First-principles data

[DFT-PBE] anti-CdI2-type CTa2, (11-20) face, 6.2 Å film: WF = 3.6 eV
[DFT (r2SCAN)] BGaSb2 (R3m, no. 160): length of lattice vector a = 4.021 Å, unit-cell edge length c = 20.03 Å
[DFT (LDA)] Ga2InP3 (I-4m2, no. 119), (1 0 0) face, 3.9 Å film: electron affinity (EA) = 4.0 eV
[DFT-PBE] BaCa5 (C2/m, no. 12), (1 0 0) face, 9.8 Å film: avg. NN distance rNN = 3.869 Å, film thickness measured between the outermost atomic centers = 6.944 Å, minimum nearest-neighbour distance = 3.775 Å
[MACE-MPA-0 (machine-learned potential)] CoFe2Ni2 (Imm2, no. 44): atomic volume = 11 Å³ per atom
[DFT-PBE] CdHgS4Zn2 (P3m1, no. 156), (11-20) face, 6.0 Å film: ionisation energy = 6.1 eV
[PBE+D3] AsClMg2 (R3m, no. 160), (11-20) face, 8.7 Å film: electron affinity (EA) = 4.4 eV
[DFT (LDA)] ScCoSi (Pnma), (010) surface, 5.9 Å film: average DOS within approximately ±0.2 eV of the Fermi level = 0.921 states/eV per atom
[DFT-PBEsol] AlN5Sc2Y2 (R3m, no. 160), neutral Y vacancy defect (VY) (site 1 of 2), 30-atom cell (remark: doubtful: the moment doesn't fit the electron count, so bands are partly filled on this k-mesh): net magnetic moment of the simulation cell (spin only) = 0.702 μB, maximum local spin moment = 0.060 μB
[DFT (r2SCAN)] Bi2Sb4Te6Se3, sheet: calculated VBM–CBM gap = 0.8 eV
[DFT (r2SCAN)] Ca2CrMoO8 (I-4m2, no. 119) (remark: doubtful): atomic volume = 14 Å³ per atom
[DFT-PBEsol] AlGa4P5 (Imm2, no. 44), (1 0 0) face, 3.9 Å film: electron affinity (EA) = 3.8 eV
[PBE+D4] InKTe2 (I4/mcm, no. 140), neutral In vacancy defect (VIn), 32-atom cell, from the pure elements (remark: doubtful: it includes the strain energy of another functional's geometry): E_f = 3.6 eV
[DFT-PBEsol] Sc2Ni2In (P4/mbm), (100) surface, 3.5 Å film (remark: doubtful): average DOS within approximately ±0.2 eV of the Fermi level = 0.782 states/eV per atom
[DFT-PBEsol] NRe2 (P6_3/mmc, no. 194), substitutional C impurity at the N site (CN), 1 in 8: average DOS within approximately ±0.4 eV of the Fermi level = 0.364 states/eV per atom
[HSE06@PBE] α-BrHfN, atomically thin sheet, 3 layers: electron affinity (EA) = 3.5 eV
[DFT-PBEsol] AlAs5Ga3In (Imm2, no. 44), (0 1 0) face, 4.1 Å film: avg. NN distance rNN = 2.421 Å, film thickness measured between the outermost atomic centers = 3.324 Å, minimum nearest-neighbour distance = 2.393 Å
[PBE+D4] Bi5SbSeTe5 (P3m1, no. 156): atomic volume = 32 Å³ per atom
[DFT-PBE] In2GaAlO6 (R3): calculated VBM–CBM gap = 1.7 eV
[DFT (LDA)] Ge-IV, Ga substitutional (GaGe), 1 in 32: ΔE_sub = -0.1 eV
[revPBE] Pb4Se3Te (C2/m), (100) surface, 7.1 Å film: ionisation energy = 4.9 eV
[HSE06@PBE] AlGaP2 (R3m, no. 160), (11-20) face, 7.8 Å film: ionisation energy = 6.0 eV
[MACE-MPA-0 (machine-learned potential)] AgO2Y (P6_3/mmc, no. 194), neutral Cu interstitial (Cu_i), 32-atom cell, from the pure elements (remark: doubtful): E_f = 1.6 eV
[PBE+D3(BJ)] cubic AsB, (1 1 0) face, 6.7 Å film (remark: doubtful: it includes the strain energy of another functional's geometry): surface formation energy = 1.9 J m⁻²
[DFT-PBEsol] delafossite CuInO2 (R-3m), (11-20) surface, 9.9 Å film: ionisation energy = 4.6 eV
[MEAM (force field)] FeNi4 (Immm) (remark: without LO-TO splitting): ω_max(Γ) = 312 1/cm
[DFT-PBEsol] Al2GeO7Si (Cm, no. 8): atomic volume = 11 Å³ per atom
[WC] orthorhombic InS, (0 1 0) face, 16.0 Å film (remark: doubtful: it includes the strain energy of another functional's geometry): surface formation energy = 0.8 J m⁻²
[DFT-PBE] NbO12SnSr4Ti2 (I4/mmm, no. 139) (remark: doubtful): average DOS within approximately ±0.4 eV of the Fermi level = 0.192 states/eV per atom
[BLYP] H4V2Zr (I4_1/a, no. 88): calculated VBM–CBM gap = 0.0 eV
[r²SCAN+rVV10] Al2CoRh (P4/mmm, no. 123), (1 1 0) face, 10.4 Å film (remark: doubtful: it includes the strain energy of another functional's geometry): surface formation energy = 2.4 J m⁻²
[hybrid DFT (HSE06)] Hf5N8Si (F-43m, no. 216), neutral antisite Si on the N sublattice (SiN) (next to 4 Hf), 28-atom cell: calculated largest energy gap near the Fermi level = 0.506 eV, calculated gap between the highest occupied and lowest unoccupied levels = 0.000 eV